{"compound": "sapphire (Al2O3)", "system": "vacancy on the Al sublattice (V_Al), charge +1, spin 1, about C1 symmetry, nucleus: Al with 6 O at 1.84 to 2.01 Å, 1.87 Å from the atom with the most spin, mean of 2 alike", "method": "r2SCAN on HSE06 geometries", "remark": "the state is in doubt; the isotropic part lacks core polarization", "a_iso(²⁷Al) [MHz]": -9.62, "axial part b of the aluminum-27 hyperfine interaction (A∥ = A_iso + 2b) [MHz]": 0.53}
{"compound": "wurtzite AlN", "space_group": "P63mc", "system": "Ge on Al's site, charge 0, spin 1/2, about Cs symmetry, nucleus: Al with 4 N at 1.89 to 1.90 Å, 5.2 Å from the atom with the most spin", "method": "DD-PBE0 on HSE06 geometries", "remark": "this charge is never the stable one; rough, as it's sensitive to the k-mesh; the isotropic part lacks core polarization", "a_iso(²⁷Al) [MHz]": 8.75, "axial part b of the aluminum-27 hyperfine interaction (A∥ = A_iso + 2b) [MHz]": 0.26}